Simulation summary

* crystalline Si3Ge (P-4m2) with 2.5×10²⁰ cm⁻³ of As impurities at 0.694% Si-site occupancy, ordered alloy, periodic array of neutral dopants, site beside 2 Si and 2 Ge, at the undoped r2SCAN lattice, site symmetry mm2, no spin-orbit coupling: LAK on r2SCAN geometries (remark: the same calculation in HSE06 missed its lab check; another form is close in energy, and other methods may prefer it) optical effective mass along c (undoped host with as many electrons in rigid bands) 0.359 m_e, optical effective mass perpendicular to c (undoped host with as many electrons in rigid bands) 0.515 m_e
* InGaZnO4:Si (R3m, 25% substitution on the Zn site, [Si] = 3.1×10²¹ cm⁻³), crystal with Ga and Zn in separate layers, periodic array of neutral dopants, at the undoped r2SCAN lattice, no spin-orbit coupling: HSE06 on r2SCAN geometries (remark: this method missed its lab check) optical effective mass along c (undoped host with as many electrons in rigid bands) 1.05 m_e, optical effective mass perpendicular to c (undoped host with as many electrons in rigid bands) 0.673 m_e
* GaN:S (P6_3mc, N_S = 6.1×10²⁰ cm⁻³, substitutional on 1.39% of the N sublattice), periodic array of neutral dopants, at the undoped r2SCAN lattice, no spin-orbit coupling: LAK on r2SCAN geometries (remark: the same calculation in HSE06 missed its lab check) optical effective mass along c (undoped host with as many electrons in rigid bands) 0.346 m_e, optical effective mass perpendicular to c (undoped host with as many electrons in rigid bands) 0.388 m_e
* Zn-site-doped ZnO (P63mc, [Sc]/([Sc]+[Zn]) = 6.25%, N_Sc = 2.6×10²¹ cm⁻³), periodic array of neutral dopants, at the undoped r2SCAN lattice, no spin-orbit coupling: HSE06 on r2SCAN geometries (remark: this method missed its lab check) optical effective mass along c (undoped host with as many electrons in rigid bands) 0.538 m_e, optical effective mass perpendicular to c (undoped host with as many electrons in rigid bands) 0.557 m_e